DFT results

tetragonal Zr₂Co (space group I4/mcm); TPSS; density of states within about 0.2 eV of the Fermi level: 1.139 states/eV per atom
orthorhombic TiTa₂Mo₃ (space group Cmm2); HSE06 hybrid DFT; density of states within about 0.2 eV of the Fermi level: 0.810 states/eV per atom